Calculated properties

1. bare Ru(0001), reaction SiH2(NEt2)2 → SiH(NEt2)2* + H* (SiH2(NEt2)2 = bis(diethylamino)silane), 1.57 nm² cell: r2SCAN+rVV10 (remark: not checked against measurements) reaction energy to the adsorbed products, relative to the separated reactants -4.44 eV